Calculated properties

The (100) surface of RbMnTe2 (I-4m2) (6.5 Å film) was studied in DFT-PBEsol, where its average nearest-neighbour interatomic distance equals 2.813 angstrom, its vertical distance between the film's topmost and bottommost nuclei equals 4.894 angstrom and its minimum atomic pair distance r_min equals 2.416 angstrom.